Within MACE-MPA-0 (machine-learned potential), ScInO3 [R-3] is found to have a bulk elastic modulus of 162 GPa.
CsRbMnHgF$_{6}$ [F$\bar{4}$3m] was studied in PET-OMat-S (machine-learned potential) (remark: doubtful: the cell is unstable against strain in DFT), where its bulk elastic modulus equals 54 GPa.